DFT results

r²SCAN run on (110)-oriented cubic InCuCoSc surface in F-43m, slab thickness = 8.8 Å (remark: doubtful: it includes the strain energy of another functional's geometry) finished: γ_surf = 1.51 J/m^2
PET-OMAD-S (machine-learned potential) run on monoclinic ordered Mg₀.₂₅Zn₀.₇₅Se₀.₂₅Te₀.₇₅ in Cm finished: formation energy from the elements = -0.55 eV per atom
MS2 run on Al2SiO5 in Pnnm (remark: doubtful: it includes the strain energy of another functional's geometry) finished: formation energy from the elements = -3.14 eV per atom [measured: formation enthalpy -2590.3 kJ/mol (andalusite, 298 K)]
HSE run on tetragonal Ir₂Nb₂Ca in I4/mmm, neutral Ir vacancy (V_Ir), 25-atom supercell, referenced to the pure elements (remark: doubtful: it includes the strain energy of another functional's geometry) finished: defect formation enthalpy ΔH_f = 5.03 eV
r²SCAN run on triclinic Pd₁₃B₂ in P-1, Pt substituting for Pd (Pt_Pd) (site 6 of 7), substitution level 1/26 finished: unit-cell parameter a = 4.900 Å, cell parameter along the b axis = 6.312 Å, lattice parameter c = 7.583 Å, average distance from the dopant site to its nearest neighbor = 2.018 Å, per-atom volume change ΔV/V_0 = 0.091 %
HSEsol run on (11-20)-oriented trigonal ordered Na₀.₅Li₀.₅BeP surface in P-3m1, slab thickness = 9.1 Å finished: computed direct band gap = 2.017 eV
GGA-PBEsol run on orthorhombic perovskite PbCsCl₃, neutral Cl vacancy (V_Cl) (site 2 of 2), 40-atom supercell, referenced to the pure elements (remark: doubtful) finished: defect formation enthalpy ΔH_f = 3.22 eV
HSE run on (001)-oriented monoclinic V₂CaO₆ surface in C2/c, slab thickness = 8.3 Å finished: VBM depth below vacuum = 7.92 eV